Calculated properties

Within r2SCAN+rVV10, AgNp2I8 in No. 12 is found to have a magnitude of the Np spin magnetic moment with spin-orbit coupling of 3.64 μB and a total spin magnetic moment with spin-orbit coupling of 6.83 μB per formula unit.
Ni2AuIn4 in No. 166 was studied in r²SCAN, where its elastic stiffness constant C11 equals 116 GPa, its elastic stiffness constant C12 equals 76.8 GPa, its elastic stiffness constant C13 equals 77.4 GPa, its elastic stiffness constant C33 equals 138 GPa, its elastic stiffness constant C44 equals 41.6 GPa and its elastic stiffness constant C14 equals -4.3 GPa.